Computed values

| crystal | case | functional | remark | result |
|---|---|---|---|---|
| the gas-phase ligand exchange NbI5 + SiH3N(CH3)2 → Nb(N(CH3)2)I4 + SiH3I | - | transition-state theory with Eckart tunneling on ωB97M-V//ωB97X-D3(BJ) | not checked against measurements | log10 of the reaction efficiency k/k$_{coll}$ at 100 °C in the high-pressure limit -13.8; log10 of the reaction efficiency k/k$_{coll}$ at 200 °C in the high-pressure limit -12.5; log10 of the reaction efficiency k/k$_{coll}$ at 300 °C in the high-pressure limit -11.6; log10 of the reaction efficiency k/k$_{coll}$ at 400 °C in the high-pressure limit -10.9 |
| WO₂Cl₂ + BH₃ → WH(O)(BH₂O)Cl₂ (addition, gas phase) | - | transition-state theory with Eckart tunneling on ωB97M-V//ωB97X-D3(BJ) | not checked against measurements; in ωB97M-V at 300 °C it's limited by collisions, so only an upper bound; overstated, as the saddle lies below the reactants; may be far slower at low pressure | log10 of the reaction efficiency k/k$_{coll}$ at 100 °C in the high-pressure limit 0.0; log10 of the reaction efficiency k/k$_{coll}$ at 200 °C in the high-pressure limit 0.0; log10 of the reaction efficiency k/k$_{coll}$ at 300 °C in the high-pressure limit 0.0; log10 of the reaction efficiency k/k$_{coll}$ at 400 °C in the high-pressure limit 0.0 |
| amorphous Al$_2$O$_3$ surface with an OH density of 7.2 nm⁻² | reaction O-H* + Ru(EtCp)2 → O-Ru(EtCp)* + EtCpH (Ru(EtCp)2 = bis(ethylcyclopentadienyl)ruthenium) at a full inhibitor layer of ethanol (bound by EtOH + OH* → C2H5O* + H2O; 5.4 per nm²), less one molecule per cell,, 1.11 nm² supercell, gas pressure 10 Pa | transition-state theory on ωB97M-V//r²SCAN+rVV10 | not checked against measurements; no saddle was found; one patch of a glass that a learned potential made; the products lie above the transition state; the slab has a lower form; with estimated vibrations | log10 of the reaction probability at 250 °C -22.8 |
| the gas-phase reaction HN(CH3)2 + SiCl(OSiH3)3 → HCl + Si(OSiH3)3(N(CH3)2) | second reactant: a molecular model of a chloride; surface modeled: silica | transition-state theory with Eckart tunneling on ωB97M-V//ωB97X-D3(BJ) | not checked against measurements; overstated, as the saddle lies below the reactants | log10 of the reaction efficiency k/k$_{coll}$ at 100 °C in the high-pressure limit -8.8; log10 of the reaction efficiency k/k$_{coll}$ at 200 °C in the high-pressure limit -8.6; log10 of the reaction efficiency k/k$_{coll}$ at 300 °C in the high-pressure limit -8.4; log10 of the reaction efficiency k/k$_{coll}$ at 400 °C in the high-pressure limit -8.2 |
| clean W(110) | reaction HfCp2Me2 → C12H15Hf* + H* (by C-H scission; HfCp2Me2 = bis(cyclopentadienyl)dimethylhafnium), 1.13 nm² supercell, gas pressure 10 Pa | transition-state theory on rev-vdW-DF2//r²SCAN+rVV10 | this method missed its lab check on sticking probabilities; a higher saddle may lie on the way; a lower path may exist; with estimated vibrations | log10 of the reaction probability at 250 °C 0.0 |
| clean TiN (100) facet | reaction [C2H6N]* + Ru(EtCp)(dmpd) → dmpd* + [C2H6N]Ru(EtCp) (Ru(EtCp)(dmpd) = (2,4-dimethylpentadienyl)(ethylcyclopentadienyl)ruthenium) at a full inhibitor layer of bis(dimethylamino)dimethylsilane (bound by SiMe2(NMe2)2 → SiC4H12N* + C2H6N*; 1.1 per nm²), 1.78 nm² supercell, gas pressure 10 Pa | transition-state theory on r²SCAN+rVV10 | not checked against measurements; a higher saddle may lie on the way; a structure isn't fully relaxed; an upper limit; from a constrained structure, not a true saddle; the true top may be higher; with estimated vibrations | log10 of the reaction probability at 250 °C -34.7 |
| gas-phase reaction Si(CH3)3(NHSi(CH3)3) + cyclo[OSiH2OSiH2] → Si(CH3)3(NHSiH2OSiH2OSi(CH3)3) | second reactant: a molecular model of a siloxane ring of two Si; surface modeled: silica | transition-state theory with Eckart tunneling on ωB97M-V//ωB97X-D3(BJ) | not checked against measurements | log10 of the reaction efficiency k/k$_{coll}$ at 100 °C in the high-pressure limit -13.3; log10 of the reaction efficiency k/k$_{coll}$ at 200 °C in the high-pressure limit -12.0; log10 of the reaction efficiency k/k$_{coll}$ at 300 °C in the high-pressure limit -11.2; log10 of the reaction efficiency k/k$_{coll}$ at 400 °C in the high-pressure limit -10.6 |
| the gas-phase oxidative addition Pt(CH3)2(CO) + NH3 → PtH(CH3)2(NH2)(CO) | - | transition-state theory with Eckart tunneling on ωB97M-V//ωB97X-D3(BJ) | this method missed its lab check on rates; may be far slower at low pressure | log10 of the reaction efficiency k/k$_{coll}$ at 100 °C in the high-pressure limit -18.6; log10 of the reaction efficiency k/k$_{coll}$ at 200 °C in the high-pressure limit -15.6; log10 of the reaction efficiency k/k$_{coll}$ at 300 °C in the high-pressure limit -13.6; log10 of the reaction efficiency k/k$_{coll}$ at 400 °C in the high-pressure limit -12.2 |
| IrCl(CO)$_3$ + H$_2$O → IrH(OH)Cl(CO)$_3$ (gas phase, oxidative addition) | - | transition-state theory with Eckart tunneling on ωB97M-V//ωB97X-D3(BJ) | this method missed its lab check on rates; may be far slower at low pressure | log10 of the reaction efficiency k/k$_{coll}$ at 100 °C in the high-pressure limit -29.5; log10 of the reaction efficiency k/k$_{coll}$ at 200 °C in the high-pressure limit -24.2; log10 of the reaction efficiency k/k$_{coll}$ at 300 °C in the high-pressure limit -20.8; log10 of the reaction efficiency k/k$_{coll}$ at 400 °C in the high-pressure limit -18.3 |
| gas-phase reaction SiCl3(CH2CH2CH3) + Si(OSiH3)3 → SiCl2(CH2CH2CH3) + SiCl(OSiH3)3 | second reactant: a molecular model of an E′ centre, which is a threefold Si with an unpaired electron; surface modeled: silica | transition-state theory with Eckart tunneling on ωB97M-V//ωB97X-D3(BJ) | not checked against measurements | log10 of the reaction efficiency k/k$_{coll}$ at 100 °C in the high-pressure limit -15.0; log10 of the reaction efficiency k/k$_{coll}$ at 200 °C in the high-pressure limit -13.4; log10 of the reaction efficiency k/k$_{coll}$ at 300 °C in the high-pressure limit -12.3; log10 of the reaction efficiency k/k$_{coll}$ at 400 °C in the high-pressure limit -11.6 |
| the gas-phase oxidative addition Rh(acac)(cod) + HI → RhH(acac)(cod)I | acac: acetylacetonate, cod: 1,5-cyclooctadiene | transition-state theory with Eckart tunneling on ωB97M-V//ωB97X-D3(BJ) | this method missed its lab check on rates; may be far slower at low pressure | log10 of the reaction efficiency k/k$_{coll}$ at 100 °C in the high-pressure limit -6.9; log10 of the reaction efficiency k/k$_{coll}$ at 200 °C in the high-pressure limit -6.5; log10 of the reaction efficiency k/k$_{coll}$ at 300 °C in the high-pressure limit -6.2; log10 of the reaction efficiency k/k$_{coll}$ at 400 °C in the high-pressure limit -5.9 |
| AlN(0001), with NH2 on three in four of the top Al atoms and NH3 on the rest | reaction Mo(PhEt)2 → Mo(PhEt)* + PhEt (Mo(PhEt)2 = bis(ethylbenzene)molybdenum), 1.00 nm² cell, gas at 10 Pa | transition-state theory on HSE06-D3(BJ)//r²SCAN+rVV10 | r2SCAN+rVV10 missed its lab check on sticking probabilities; a lower path may exist; a structure isn't fully relaxed; from a constrained structure, not a true saddle; the polar slab has an unscreened field; with estimated vibrations | log10 of the reaction probability at 250 °C -13.2 |
| gas-phase protolysis WH2Cp2 + CH3OH → WH(CH3O)Cp2 + H2 | - | transition-state theory with Eckart tunneling on ωB97M-V//ωB97X-D3(BJ) | this method missed its lab check on rates | log10 of the reaction efficiency k/k$_{coll}$ at 100 °C in the high-pressure limit -36.3; log10 of the reaction efficiency k/k$_{coll}$ at 200 °C in the high-pressure limit -29.8; log10 of the reaction efficiency k/k$_{coll}$ at 300 °C in the high-pressure limit -25.4; log10 of the reaction efficiency k/k$_{coll}$ at 400 °C in the high-pressure limit -22.3 |
| gas-phase protolysis Rh(acac)(cod) + HI → Rh(cod)I + Hacac | Hacac: acetylacetone (enol), acac: acetylacetonate, cod: 1,5-cyclooctadiene | transition-state theory with Eckart tunneling on ωB97M-V//ωB97X-D3(BJ) | this method missed its lab check on rates | log10 of the reaction efficiency k/k$_{coll}$ at 100 °C in the high-pressure limit -5.6; log10 of the reaction efficiency k/k$_{coll}$ at 200 °C in the high-pressure limit -5.4; log10 of the reaction efficiency k/k$_{coll}$ at 300 °C in the high-pressure limit -5.3; log10 of the reaction efficiency k/k$_{coll}$ at 400 °C in the high-pressure limit -5.2 |
| clean Mo(110) | reaction Mo(PhEt)2 → C16H19Mo* + H* (by C-H scission; Mo(PhEt)2 = bis(ethylbenzene)molybdenum) at a full inhibitor layer of (dimethylamino)trimethylsilane (bound by SiMe3(NMe2) → SiC5H14N* + ½ H2; 2.0 per nm²), less one molecule per cell,, 1.54 nm² supercell, gas pressure 10 Pa | transition-state theory on rev-vdW-DF2//r²SCAN+rVV10 | not checked against measurements; a structure isn't fully relaxed; with estimated vibrations | log10 of the reaction probability at 250 °C 0.0 |
| the gas-phase reaction MoF6 + Si(CH3)(OSiH3)3 → Mo(CH3)F5 + SiF(OSiH3)3 | second reactant: a molecular model of a methyl; surface modeled: a low-k organosilicate | transition-state theory with Eckart tunneling on ωB97M-V//ωB97X-D3(BJ) | not checked against measurements | log10 of the reaction efficiency k/k$_{coll}$ at 100 °C in the high-pressure limit -33.9; log10 of the reaction efficiency k/k$_{coll}$ at 200 °C in the high-pressure limit -28.2; log10 of the reaction efficiency k/k$_{coll}$ at 300 °C in the high-pressure limit -24.4; log10 of the reaction efficiency k/k$_{coll}$ at 400 °C in the high-pressure limit -21.8 |
| the gas-phase abstraction Ir(acac)(cod) + OH → Ir(cyclo[CH2CH2CHCHCH2CHCHCH])(acac) + H2O | acac: acetylacetonate, cod: 1,5-cyclooctadiene | transition-state theory with Eckart tunneling on ωB97M-V//ωB97X-D3(BJ) | not checked against measurements; overstated, as the saddle lies below the reactants | log10 of the reaction efficiency k/k$_{coll}$ at 100 °C in the high-pressure limit -2.0; log10 of the reaction efficiency k/k$_{coll}$ at 200 °C in the high-pressure limit -2.4; log10 of the reaction efficiency k/k$_{coll}$ at 300 °C in the high-pressure limit -2.6; log10 of the reaction efficiency k/k$_{coll}$ at 400 °C in the high-pressure limit -2.8 |
| amorphous Si$_3$N$_4$ surface with 4.3 NH$_2$ nm⁻² and 4.3 NH nm⁻² | reaction [C5H7O2]* + Mo(PhEt)2 → [C5H7O2]Mo(PhEt)* + PhEt (Mo(PhEt)2 = bis(ethylbenzene)molybdenum) at a full inhibitor layer of acetylacetone (enol) (bound by Hacac + NH2* → C5H7O2* + NH3; 3.4 per nm²), less one molecule per cell,, 1.16 nm² supercell, gas pressure 10 Pa | transition-state theory on r²SCAN+rVV10 | not checked against measurements; from a constrained structure, not a true saddle; its edge-sharing tetrahedra may be unusually reactive; one patch of a glass that a learned potential made; the slab has a lower form; the top may be a constrained point on the way into the layer; with estimated vibrations | log10 of the reaction probability at 250 °C -12.3 |
| amorphous Ta$_2$O$_5$ surface with an OH density of 4.7 nm⁻² | reaction O-H* + Hf(NMe2)4 → O-Hf(NMe2)3* + HNMe2 (Hf(NMe2)4 = tetrakis(dimethylamido)hafnium) at a full inhibitor layer of butanethiol (bound by BuSH + OH* → C4H9S* + H2O; 3.1 per nm²), less one molecule per cell,, 1.27 nm² supercell, gas pressure 10 Pa | transition-state theory on rev-vdW-DF2//r²SCAN+rVV10 | not checked against measurements; an upper limit; one patch of a glass that a learned potential made; the slab has a lower form; with estimated vibrations | log10 of the reaction probability at 250 °C 0.0 |
| gas-phase protolysis Pt(MeCp)(CH3)3 + HCl → Pt(CH3)3Cl + MeCpH | MeCpH: 1-methylcyclopentadiene | transition-state theory with Eckart tunneling on ωB97M-V//ωB97X-D3(BJ) | this method missed its lab check on rates; a lower saddle may exist | log10 of the reaction efficiency k/k$_{coll}$ at 100 °C in the high-pressure limit -15.0; log10 of the reaction efficiency k/k$_{coll}$ at 200 °C in the high-pressure limit -12.7; log10 of the reaction efficiency k/k$_{coll}$ at 300 °C in the high-pressure limit -11.2; log10 of the reaction efficiency k/k$_{coll}$ at 400 °C in the high-pressure limit -10.2 |
| the gas-phase reaction HfCl4 + cyclo[NHSiH2NHSiH2] → Hf(NHSiH2NHSiH2Cl)Cl3 | second reactant: a molecular model of a silazane ring of two Si; surface modeled: silicon nitride | transition-state theory with Eckart tunneling on ωB97M-V//ωB97X-D3(BJ) | not checked against measurements; a structure keeps a stray imaginary mode; overstated, as the saddle lies below the reactants | log10 of the reaction efficiency k/k$_{coll}$ at 100 °C in the high-pressure limit -2.7; log10 of the reaction efficiency k/k$_{coll}$ at 200 °C in the high-pressure limit -3.3; log10 of the reaction efficiency k/k$_{coll}$ at 300 °C in the high-pressure limit -3.7; log10 of the reaction efficiency k/k$_{coll}$ at 400 °C in the high-pressure limit -3.9 |
| the gas-phase ligand exchange RhCl(CO)2 + SiH2I2 → RhI(CO)2 + SiH2ClI | - | transition-state theory with Eckart tunneling on ωB97M-V//ωB97X-D3(BJ) | not checked against measurements; overstated, as the saddle lies below the reactants | log10 of the reaction efficiency k/k$_{coll}$ at 100 °C in the high-pressure limit 0.0; log10 of the reaction efficiency k/k$_{coll}$ at 200 °C in the high-pressure limit -0.3; log10 of the reaction efficiency k/k$_{coll}$ at 300 °C in the high-pressure limit -1.2; log10 of the reaction efficiency k/k$_{coll}$ at 400 °C in the high-pressure limit -2.0 |
| gas-phase ligand exchange between RuOF$_4$ and SiH$_3$N(CH$_3$)$_2$ to form RuO(N(CH$_3$)$_2$)F$_3$ and SiH$_3$F | - | transition-state theory with Eckart tunneling on ωB97M-V//ωB97X-D3(BJ) | not checked against measurements; in ωB97M-V at 300 °C it's limited by collisions, so only an upper bound; overstated, as the saddle lies below the reactants | log10 of the reaction efficiency k/k$_{coll}$ at 100 °C in the high-pressure limit 0.0; log10 of the reaction efficiency k/k$_{coll}$ at 200 °C in the high-pressure limit 0.0; log10 of the reaction efficiency k/k$_{coll}$ at 300 °C in the high-pressure limit 0.0; log10 of the reaction efficiency k/k$_{coll}$ at 400 °C in the high-pressure limit -0.1 |
| gas-phase reaction Al(CH3CH(CH3)O)(CH3)2 + Si(O)(OSiH3)3 → Al(CH3CH(CH2)O)(CH3)2 + Si(OH)(OSiH3)3 | second reactant: a molecular model of a non-bridging oxygen, which is an Si-O radical; surface modeled: silica | transition-state theory with Eckart tunneling on ωB97M-V//ωB97X-D3(BJ) | not checked against measurements; in ωB97M-V at 300 °C it's limited by collisions, so only an upper bound; the pair has a much lower bound form, so the molecule may stay on the site instead; overstated, as the saddle lies below the reactants; the pair may be trapped as a complex | log10 of the reaction efficiency k/k$_{coll}$ at 100 °C in the high-pressure limit 0.0; log10 of the reaction efficiency k/k$_{coll}$ at 200 °C in the high-pressure limit 0.0; log10 of the reaction efficiency k/k$_{coll}$ at 300 °C in the high-pressure limit 0.0; log10 of the reaction efficiency k/k$_{coll}$ at 400 °C in the high-pressure limit -0.6 |
| the gas-phase ligand exchange SiHCl3 + SiH3N(CH3)2 → SiHCl2N(CH3)2 + SiH3Cl | - | transition-state theory with Eckart tunneling on ωB97M-V//ωB97X-D3(BJ) | not checked against measurements; part of the path wasn't followed, so the barrier may be higher | log10 of the reaction efficiency k/k$_{coll}$ at 100 °C in the high-pressure limit -13.6; log10 of the reaction efficiency k/k$_{coll}$ at 200 °C in the high-pressure limit -12.1; log10 of the reaction efficiency k/k$_{coll}$ at 300 °C in the high-pressure limit -11.2; log10 of the reaction efficiency k/k$_{coll}$ at 400 °C in the high-pressure limit -10.5 |
| the gas-phase reaction HF + Si(OH)(OSiH3)3 → H2O + SiF(OSiH3)3 | second reactant: a molecular model of a lone silanol; surface modeled: silica | transition-state theory with Eckart tunneling on ωB97M-V//ωB97X-D3(BJ) | not checked against measurements | log10 of the reaction efficiency k/k$_{coll}$ at 100 °C in the high-pressure limit -14.6; log10 of the reaction efficiency k/k$_{coll}$ at 200 °C in the high-pressure limit -12.7; log10 of the reaction efficiency k/k$_{coll}$ at 300 °C in the high-pressure limit -11.4; log10 of the reaction efficiency k/k$_{coll}$ at 400 °C in the high-pressure limit -10.4 |
| clean Ru(0001) | reaction MoO2Cl2 → MoO2Cl* + Cl* at a full inhibitor layer of aniline (bound by aniline → C6H6N* + ½ H2; 1.9 per nm²), 1.57 nm² supercell, gas pressure 10 Pa | transition-state theory on optB88-vdW//r²SCAN+rVV10 | not checked against measurements; an upper limit; with estimated vibrations | log10 of the reaction probability at 400 °C 0.0 |
| amorphous HfO2 with 6.7 OH per nm² | reaction O-H* + AlMe2(OiPr) → O-AlMe2* + iPrOH (AlMe2(OiPr) = isopropoxodimethylaluminium), 1.19 nm² cell, gas at 10 Pa | transition-state theory on HSE06-D3(BJ)//r²SCAN+rVV10 | r2SCAN+rVV10 missed its lab check on sticking probabilities; one patch of a glass that a learned potential made | log10 of the reaction probability at 250 °C 0.0 |
| gas-phase reaction HfCl4 + HOSiH2OSiH2OH → Hf(OSiH2OSiH2OH)Cl3 + HCl | second reactant: a molecular model of a pair of neighbouring silanols; surface modeled: silica | transition-state theory with Eckart tunneling on ωB97M-V//ωB97X-D3(BJ) | not checked against measurements; a proton relay through the neighboring OH wasn't searched, and can be far lower; another of the model's groups binds in the highest saddle, which may lie too low; overstated, as the saddle lies below the reactants | log10 of the reaction efficiency k/k$_{coll}$ at 100 °C in the high-pressure limit 0.0; log10 of the reaction efficiency k/k$_{coll}$ at 200 °C in the high-pressure limit -0.2; log10 of the reaction efficiency k/k$_{coll}$ at 300 °C in the high-pressure limit -1.0; log10 of the reaction efficiency k/k$_{coll}$ at 400 °C in the high-pressure limit -1.8 |
| gas-phase reaction Si(CH3)3(N(CH3)2) + cyclo[NHSiH2NHSiH2] → Si(CH3)3(cyclo[NSiH2NHSiH2]) + HN(CH3)2 | second reactant: a molecular model of a silazane ring of two Si; surface modeled: silicon nitride | transition-state theory with Eckart tunneling on ωB97M-V//ωB97X-D3(BJ) | not checked against measurements; a structure keeps a stray imaginary mode | log10 of the reaction efficiency k/k$_{coll}$ at 100 °C in the high-pressure limit -22.0; log10 of the reaction efficiency k/k$_{coll}$ at 200 °C in the high-pressure limit -18.8; log10 of the reaction efficiency k/k$_{coll}$ at 300 °C in the high-pressure limit -16.7; log10 of the reaction efficiency k/k$_{coll}$ at 400 °C in the high-pressure limit -15.2 |
| the gas-phase protolysis SiH3N(CH3)2 + N2H4 → SiH3NHNH2 + HN(CH3)2 | - | transition-state theory with Eckart tunneling on ωB97M-V//ωB97X-D3(BJ) | this method missed its lab check on rates | log10 of the reaction efficiency k/k$_{coll}$ at 100 °C in the high-pressure limit -18.7; log10 of the reaction efficiency k/k$_{coll}$ at 200 °C in the high-pressure limit -16.1; log10 of the reaction efficiency k/k$_{coll}$ at 300 °C in the high-pressure limit -14.3; log10 of the reaction efficiency k/k$_{coll}$ at 400 °C in the high-pressure limit -13.0 |
| the gas-phase silylation TiCpCl3 + Si2H6 → Ti(SiH3)CpCl2 + SiH3Cl | - | transition-state theory with Eckart tunneling on ωB97M-V//ωB97X-D3(BJ) | not checked against measurements | log10 of the reaction efficiency k/k$_{coll}$ at 100 °C in the high-pressure limit -33.9; log10 of the reaction efficiency k/k$_{coll}$ at 200 °C in the high-pressure limit -28.2; log10 of the reaction efficiency k/k$_{coll}$ at 300 °C in the high-pressure limit -24.4; log10 of the reaction efficiency k/k$_{coll}$ at 400 °C in the high-pressure limit -21.7 |